crystal	system	method	remark	mean ICOHP of the intact back bonds to Cu before the modification (surface Cu bonded to 1 I of the added atoms) [eV]	mean ICOHP of the intact back bonds to Cu after the modification (surface Cu bonded to 1 I of the added atoms) [eV]
copper (111) surface, bare before adsorption, with 13.7 × 10¹⁴ I atoms/cm² adsorbed	cell area 0.66 nm²	r2SCAN+rVV10	a rebuilt layer, which a real surface needn't reach; from a provisional projection; r2SCAN+rVV10's magnetism here may be an artefact	-0.84	-0.85